First-principles data

- dried amorphous SiO2, with strained, exposed Si and 1.4 free OH per nm², surface Si atom (bonded to 4 O, and to O of the adsorbate; 1.5 Å below the adsorbate-free surface's top heavy atom) beside intact adsorbed butanal, coverage 0.69 per nm²: HSE06 ΔSCF on r2SCAN+rVV10 geometries (remark: its lab check passed, but had no case like this; one small patch, and a learned potential made the glass; the surface is metastable, as it has a lower form; at best metastable, as a reacted form is lower) Si 2p3/2 XPS binding energy referred to the vacuum level of the surface before adsorption and calibrated to a single measured peak 109.62 eV, Si 2p3/2 relative binding energy (substrate line set to zero) 0.77 eV